rutile TiO₂ (#136), gallium–vacancy defect pair (Ga_Ti–v_O), defect charge 0, electron spin 1/2, point symmetry ~C1 by PBEsol on HSE06 geometries (remark: the defect's images may have set the spin's place) -> net spin on all the Ga atoms 0.00 electrons, net spin on all the O atoms 0.04 electrons, net spin on all the Ti atoms 0.96 electrons
wurtzite GaN, rhenium on the gallium site (Re_Ga), q = +3, S = 1/2, approximate Cs symmetry by DD-PBE0 on HSE06 geometries -> net spin on all the Ga atoms 0.10 electrons, net spin on all the N atoms 0.26 electrons, net spin on all the Re atoms 0.64 electrons
wurtzite ZnO (P63mc), Ga on Zn's site next to N on O's site, charge +1, spin 1/2, about Cs symmetry by DD-PBE0 on HSE06 geometries -> net spin on all the Ga atoms 0.00 electrons, net spin on all the N atoms 0.70 electrons, net spin on all the O atoms 0.20 electrons, net spin on all the Zn atoms 0.10 electrons
zinc-blende GaP (F-43m), Zr on Ga's site, charge -1, spin 1, about Td symmetry by DD-PBE0 on HSE06 geometries (remark: a mean over unlike nuclei or directions) -> net spin on all the Ga atoms 0.40 electrons, net spin on all the P atoms 0.55 electrons, net spin on all the Zr atoms 1.05 electrons
beta-Ga₂O₃ (#12), germanium–magnesium defect pair (Ge_Ga–Mg_Ga), charge state +1, total spin 1/2, Ga sites with CN = 4 (avg. Ga–O 1.84 Å) and CN = 6 (avg. 2.00 Å), point group ≈ C1 by HSE06 -> net spin on all the Ga atoms -0.02 electrons, net spin on all the Ge atoms 0.00 electrons, net spin on all the Mg atoms 0.00 electrons, net spin on all the O atoms 1.03 electrons